Simulation summary

HSE06 (partly with r2SCAN force constants) + T-matrix and Boltzmann transport gives Ce on Al's site in wurtzite AlN (space group P63mc) (charge +1, no free-carrier scattering, 1e20 defects/cm³, averaged over directions) (remark: the same calculation in r2SCAN missed its lab check on dopants that give free carriers; the defect's scattering is probably a little low) a LTC at 300 K with the defect modelled solely by changes in interatomic force constants of 143 W/m-K. r2SCAN+rVV10 predicts that one H2 molecule in amorphous SiBCN (hydrogen content 8 at.%, cell composition Si28B24N54C8H10) (most favorable site in one cell, center to nearest glass atom 2.53 Å before insertion, shortest contact after insertion 2.51 Å for H–H, no thermal motion) (remark: the glass is a bond-switching model; for the intact gas, which may also react with the glass) has a harmonic vibrational frequency of the guest's highest mode with the glass atoms frozen of 4320 1/cm, a guest harm. vib. freq. (2nd highest, glass fixed) of 310 1/cm, a rigid-host harmonic frequency ω of guest mode 3 (in descending order of frequency) of 260 1/cm and a 4th highest guest harmonic frequency in the frozen-host approximation of 150 1/cm.